Computed values

InCa3O in Pm-3m
functional: DFT-PBEsol
remark: without LO-TO splitting
highest optical phonon frequency at Γ: 271 cm^-1

HgPbSe2 in R3m
functional: r²SCAN+rVV10
remark: without LO-TO splitting
highest optical phonon frequency at Γ: 172 cm^-1

InGeS3 in C2/m
functional: rVV10
remark: without LO-TO splitting
highest optical phonon frequency at Γ: 395 cm^-1

Nb3Mo2Co in P4/mmm
functional: DFT-r2SCAN
remark: without LO-TO splitting
highest optical phonon frequency at Γ: 253 cm^-1